Computed values

substitutional Ga on one Si site 1.5 Å below the Si-terminated IrSi(011) surface, indices refer to a cell with b < a < c
functional: rev-vdW-DF2
Ga height above the topmost atoms of the clean surface: -1.60 angstrom
Ga displacement from the ideal lattice site: 0.12 angstrom
nearest Ga–Ir separation: 2.51 angstrom
nearest Ga–Si separation: 2.61 angstrom
AIM atomic charge q_Ga: 0.61 e
Δr_max (host atoms): 0.16 angstrom

gas-phase reaction Zr(iBu)Cl3 → ZrCl3 + iBu
functional: ωB97M(2)//PBE0-D3(BJ)
remark: not checked against measurements
ΔH_diss(298 K) of the bond: 286.4 kJ mol⁻¹

monolayer puckered SnS (free-standing) containing Sn_S
functional: DFT-HSE06
remark: a further charge may be stable
stable charge state at midgap Fermi level: 0.00 e
highest thermodynamically stable charge state: 2 e
minimum stable defect charge q_min: -2 e

gas-phase dissociative ionization e⁻ + Ir(Me-amd)(CO)2 → Ir(CO)2⁺ + Me-amd + 2 e⁻, Me-amd: N,N'-dimethylacetamidinato
functional: PBE0-D3(BJ)//ωB97X-D3(BJ)
remark: not checked against measurements; a ground state's spin is unsure
thermodynamic threshold (T = 0 K): 12.78 eV

gas-phase reaction CH3NHCH2CH2N(CH3)CH3 → CH3NHCHCH2 + HN(CH3)2
functional: transition-state theory on CCSD(T)//PBE0-D3(BJ) with Lindemann falloff
remark: the same calculation in ωB97M-V missed its lab check on main-group rates
common logarithm of the gas-phase rate coefficient in s⁻¹ at 300 °C, N2 pressure 100 Pa: -10.9

H2S adsorbed on GaN(0001) with 3/4 ML F (three F per four top Ga atoms), molecular adsorption, coverage 0.95 nm⁻²
functional: r2SCAN+rVV10
remark: the slab has an unscreened polarization field; a bond of the surface opens
surface deformation energy: 0.81 eV
adsorbate deformation energy: 0.02 eV
interaction energy of the deformed adsorbate and surface: -2.42 eV
nonlocal dispersion contribution to the adsorption energy: -0.18 eV
ΔE_ZPE on adsorption: 0.10 eV
highest harmonic ν̃ of the adsorbate: 2591 1/cm

gas-phase dissociative electron attachment e⁻ + Ta(NMe2)2 → Ta(NMe2) + NMe2⁻
functional: PBE0-D3(BJ)//ωB97X-D3(BJ)
remark: not checked against measurements
thermodynamic threshold (T = 0 K): 3.44 eV

a-SiO2 surface at a coverage of 4.1 OH/nm², band of the symmetric C-H stretch of CH3 bonded to Si (one mode per cell) at the reacting site after the step O-H* + SiMe2(NMe2)2 → O-SiMe(NMe2)2* + CH4, 1.5 nm² supercell
functional: rev-vdW-DF2
remark: one small patch, and a learned potential made the glass; the product may have lower forms
⟨d⟩ of the stretching bonds: 1.102 angstrom

gas-phase reaction AlH2(OEt) → AlH2(OH) + C2H4
functional: transition-state theory on PBE0-D3(BJ)
remark: not checked against measurements
log10 of the first-order rate coefficient at the high-pressure limit, in s⁻¹, at 200 °C: -16.1
log10 of the first-order rate coefficient at the high-pressure limit, in s⁻¹, at 300 °C: -10.9
log10 of the first-order rate coefficient at the high-pressure limit, in s⁻¹, at 400 °C: -7.2

clean (0001)-oriented α-Al2O3 slab, etch step *OH + *OH → *O + H2O(g) (H2O forming from OH and a neighbouring OH; once the site has reacted with 2 HF), surface unit cell of 1.37 nm²
functional: transition-state theory on RPBE//r2SCAN+rVV10
remark: not checked against measurements; the initial surface may have a lower form; the products lie above the transition state
log10 of the barrier-crossing rate constant in s⁻¹ at 25 °C: -5.5
log10 of the barrier-crossing rate constant in s⁻¹ at 250 °C: 2.8
log10 of the barrier-crossing rate constant in s⁻¹ at 600 °C: 7.2

Al0.25Ga0.75N(0001)–Al2O3 interface structure, Ga atom (bonded to 3 N at 1.87 to 1.90 Å; 2.2 Å from the defect's centre; 1.3 Å into the Al0.25Ga0.75N from the interface at the Ga face (0001) of Al0.25Ga0.75N) at an O vacancy (charge +2; 0.8 Å into the amorphous Al2O3 from the interface at the Ga face (0001) of Al0.25Ga0.75N) in a stack
functional: r2SCAN ΔSCF on HSE06 geometries
remark: atoms' shifts narrowly missed their lab check; one small model of the interface; the glass has partly ordered
Ga 2p core-level shift relative to the mean binding energy inside defect-free Al0.25Ga0.75N: 1.56 eV

isolated N⁰–Ar⁰ atom pair, energies in the center-of-mass system, collision at zero impact parameter, lowest state found
functional: scalar-relativistic Hartree-Fock
remark: not checked against measurements
closest-approach distance at 1000 eV: 0.3295 angstrom
closest-approach distance at 3000 eV: 0.1981 angstrom